Simulation summary

Q: What does r²SCAN give for the 119Sn nuclear gamma resonance (NGR) spectrum of monoclinic Sn2PtY2 (C2/m, #12)?
A: The average isomer shift relative to CaSnO3 or SnO2 is 1.74 mm/s.